Calculated properties

Crystal & Symmetry & Functional & Remark & Result \\
\hline
PtAgCu$_2$ & P2/m & r2SCAN & - & EPC constant λ 0.147; electron mean free path at 300 K 27.97 nm \\
Y$_2$IrAgC & P4/mmm & WC & - & near-Fermi-level density of states (DOS, window half-width ≈ 0.4 eV) 0.373 states/eV per atom \\
Ti$_3$Mo$_3$Au$_2$ & R32 & rev-vdW-DF2 & doubtful: it includes the strain energy of another functional's geometry & ΔH$_f$ -0.23 eV per atom \\
CrCu2ScN & P4/mmm & HSE06 & doubtful & atomic volume 13.4 Å³/atom \\
D019 WCo$_3$ & - & r2SCAN+rVV10 & - & near-Fermi-level density of states (DOS, window half-width ≈ 0.2 eV) 0.605 states/eV per atom; spin polarization around the Fermi energy 18.88 %; largest on-site spin moment 0.698 μB \\
SrTeF6 & C2/m & r2SCAN & - & computed band gap 4.83 eV \\
ordered Mg$_{0.25}$Zn$_{0.75}$Se$_{0.25}$Te$_{0.75}$ & R3m & LDA & - & atomic volume 27.1 Å³/atom \\
Y2PS & C2/m & HSE06 & - & atomic volume 21.8 Å³/atom \\